Computed values

| Crystal | System | Method | Remark | Result |
|---|---|---|---|---|
| Rh(CO)₂(a) → Rh(CO)(a) + CO(a) on the rhodium (111) surface | - | harmonic transition-state theory on rev-vdW-DF2 | this method missed its lab check on barriers; a ligand is bound by another atom than usual | log₁₀ of the forward rate constant k_f (s⁻¹) at 200 °C 10.0; log₁₀ of the forward rate constant k_f (s⁻¹) at 300 °C 10.6; log₁₀ of the forward rate constant k_f (s⁻¹) at 400 °C 11.0 |
| reaction Co(acac)2* → Co(CH3C(O)CHC(CH2)O)(acac)* + H* on Co/Si-terminated CoSi(100) precovered with 2.6 N(CH3)2 per nm² | 1.56 nm² cell, acac: acetylacetonate | harmonic transition-state theory on rev-vdW-DF2 | this method missed its lab check on clean surfaces' barriers; may be too fast, as any rise to the separated fragments isn't counted | log₁₀ of the forward rate constant k_f (s⁻¹) at 200 °C 3.7; log₁₀ of the forward rate constant k_f (s⁻¹) at 300 °C 5.1; log₁₀ of the forward rate constant k_f (s⁻¹) at 400 °C 6.0; base-10 logarithm of the reaction probability per incident gas molecule at 300 °C, if not blocked by the layer -3.4 |
| dissociation of SiHF₂* into SiHF* and F* on the Si-terminated HfSi(210) surface (lattice parameters b < c < a) | - | harmonic transition-state theory on RPBE//rev-vdW-DF2 | - | log₁₀ of the forward rate constant k_f (s⁻¹) at 200 °C 9.7; log₁₀ of the forward rate constant k_f (s⁻¹) at 300 °C 10.2; log₁₀ of the forward rate constant k_f (s⁻¹) at 400 °C 10.6; log10 of the reverse reaction rate per site in s⁻¹ at unit coverages and 300 °C 7.8 |
| reaction Ir(MeCp)(chd)* → Ir(chd)* + (MeCp)* on Ir(211) precovered with 7.7 O per nm² | 1.82 nm² cell, chd: 1,3-cyclohexadiene | harmonic transition-state theory on rev-vdW-DF2 | this method missed its lab check on clean surfaces' barriers; an adsorbate's ring lies on the surface, and has nearly left its metal; an adsorbed state may be short-lived; may be too fast, as any rise to the separated fragments isn't counted | log₁₀ of the forward rate constant k_f (s⁻¹) at 200 °C 12.3; log₁₀ of the forward rate constant k_f (s⁻¹) at 300 °C 12.3; log₁₀ of the forward rate constant k_f (s⁻¹) at 400 °C 12.3 |
| decomposition of surface-bound N₂H₄ to surface-bound NH₂NH and H on Mo(321) with 12.6 coadsorbed NH per nm² | A = 1.11 nm² | harmonic transition-state theory on optB88-vdW//rev-vdW-DF2 | the same calculation in rev-vdW-DF2 missed its lab check on clean surfaces' barriers | log₁₀ of the forward rate constant k_f (s⁻¹) at 200 °C 6.6; log₁₀ of the forward rate constant k_f (s⁻¹) at 300 °C 7.7; log₁₀ of the forward rate constant k_f (s⁻¹) at 400 °C 8.5; log10 of the reverse reaction rate per site in s⁻¹ at unit coverages and 300 °C -2.7 |
| SiBrN(CH₃)₂* → SiN(CH₃)₂* + Br* on the Mo/Si-terminated (110) surface of tetragonal MoSi₂ | - | harmonic transition-state theory on RPBE//rev-vdW-DF2 | the saddle has no imaginary mode on a rigid slab | log₁₀ of the forward rate constant k_f (s⁻¹) at 200 °C 11.1; log₁₀ of the forward rate constant k_f (s⁻¹) at 300 °C 11.6; log₁₀ of the forward rate constant k_f (s⁻¹) at 400 °C 12.0; log10 of the reverse reaction rate per site in s⁻¹ at unit coverages and 300 °C 11.2 |
| acac* + H₂O₂* → Hacac* + OOH* on Ni(111) | Hacac: acetylacetone (enol), acac: acetylacetonate | harmonic transition-state theory on RPBE//rev-vdW-DF2 | only an estimate, as no saddle converged; a reactant or product has no intact minimum | log10 k_fwd (s⁻¹ per site, unit coverages) at 200 °C 5.3; log10 k_fwd (s⁻¹ per site, unit coverages) at 300 °C 6.4; log10 k_fwd (s⁻¹ per site, unit coverages) at 400 °C 7.1 |
| reaction Al(N(CH3)2)3* → Al(N(CH3)2)2* + N(CH3)2* on Al/Sc-terminated Al3Sc(111) precovered with 3.4 N(CH3)2 per nm² | A = 2.03 nm² | harmonic transition-state theory on RPBE//rev-vdW-DF2 | the layer rearranges into a higher form than its reference, and a lower one may exist; may be too fast, as any rise to the separated fragments isn't counted; the reactant is unbound in this method, so this means little | log₁₀ of the forward rate constant k_f (s⁻¹) at 200 °C -15.9; log₁₀ of the forward rate constant k_f (s⁻¹) at 300 °C -11.4; log₁₀ of the forward rate constant k_f (s⁻¹) at 400 °C -8.3 |
| the reaction Si2H6* → 2 SiH3* on Si-terminated NbSi2(10-12) precovered with 9.1 Cl per nm² | 1.53 nm² cell | harmonic transition-state theory on RPBE//rev-vdW-DF2 | the surface itself rearranges; the layer rearranges into a lower form than its reference; an adsorbed state may be short-lived; it may split as it lands; the layer has a lower arrangement that the search missed; counts from the reactant's rearranged layer; the top may be too high, as its layer is in a higher form than the reactant's; the search may have missed a lower arrangement of the layer; may include a further rebuilding of the surface; getting through the layer probably has a higher barrier; only an estimate, as no saddle converged; the reactant is unbound in this method, so this means little | log₁₀ of the forward rate constant k_f (s⁻¹) at 200 °C -17.2; log₁₀ of the forward rate constant k_f (s⁻¹) at 300 °C -12.5; log₁₀ of the forward rate constant k_f (s⁻¹) at 400 °C -9.2 |
| surface dissociation step Hf(NH)F₂* + * → HfNF₂* + H* on Hf/N-terminated HfN(100) | - | harmonic transition-state theory on RPBE//rev-vdW-DF2 | the barrier may be too low, as DFT didn't follow the whole path | log₁₀ of the forward rate constant k_f (s⁻¹) at 200 °C -0.6; log₁₀ of the forward rate constant k_f (s⁻¹) at 300 °C 1.6; log₁₀ of the forward rate constant k_f (s⁻¹) at 400 °C 3.2; log10 of the reverse reaction rate per site in s⁻¹ at unit coverages and 300 °C 4.1 |
| reaction Al(CH3)2Cl* → Al(CH3)2* + Cl* on Al-terminated θ-CuAl2(001) precovered with 3.8 (Cp) per nm² | A = 1.83 nm² | harmonic transition-state theory on rev-vdW-DF2 | this method missed its lab check on clean surfaces' barriers; the surface itself rearranges; an adsorbed state may be short-lived; the barrier may be far too high, as the path may not begin at the reactant's lowest pose; the layer rearranges into a higher form than its reference, and a lower one may exist; the search may have missed a lower arrangement of the layer; only an estimate, as no saddle converged; may be too fast, as any rise to the separated fragments isn't counted | log₁₀ of the forward rate constant k_f (s⁻¹) at 200 °C 0.0; log₁₀ of the forward rate constant k_f (s⁻¹) at 300 °C 2.2; log₁₀ of the forward rate constant k_f (s⁻¹) at 400 °C 3.7 |
| CH₃I* → CH₃* + I* step on Al-terminated D0₂₃-ZrAl₃(110) | - | harmonic transition-state theory on RPBE//rev-vdW-DF2 | - | log₁₀ of the forward rate constant k_f (s⁻¹) at 200 °C 6.9; log₁₀ of the forward rate constant k_f (s⁻¹) at 300 °C 7.9; log₁₀ of the forward rate constant k_f (s⁻¹) at 400 °C 8.5; log10 of the reverse reaction rate per site in s⁻¹ at unit coverages and 300 °C -8.0; log10 of the reactive sticking probability at 300 °C -6.8 |